First-principles data

In2GaSb3 [P3m1], (11-20) surface, 4.5 Å film by AM05 => E_surf 0.34 J/m²